Simulation summary

When the (11-20) surface plane of Ca1 Hg2 (P6/mmm, No. 191) (4.9 Å thick film) is calculated with BLYP (remark: doubtful), the density of states within about 0.2 eV of the Fermi energy is 0.577 states/eV per atom.
We ran PBEsol on the (1 1 0) surface plane of Au4 Si1 (C2221, No. 20) (14.0 Å thick film) (remark: doubtful) and found that its density of states within about 0.2 eV of the Fermi energy is 0.177 states/eV per atom.